Simulation summary

According to DFT-PBEsol, HgGeN2 in P3m1 has a mean atomic volume of 13.7 A^3/atom.